Simulation summary

compound & symmetry & method & adsorption energy of intact H$_2$S from a machine-learned potential, with geometries optimized by the same potential [eV] \\
\hline
ScNiGe$_3$(131) surface & Cmmm & PET-MAD & -0.82 \\